Simulation summary

formula	space group	functional	remark	mixing energy relative to Ag$_{2}$HgSiTe$_{4}$ and Ag$_{2}$HgSiSe$_{4}$ in the Pmn21 structure [meV atom⁻¹]
Ag$_{4}$Hg$_{2}$Si$_{2}$Te$_{5}$Se$_{3}$	No. 1	DFT-LDA	doubtful: it includes the strain energy of another functional's geometry	9.141